Calculated properties

With r²SCAN with HSE06 band edges, we obtain for Zn on the Ca site in Ca3Zn3Te2O12 (Ia-3d, No. 230) a donor level (1+/0) above E_v of 0.83 eV and a donor ionization energy (1+/0) of 3.40 eV.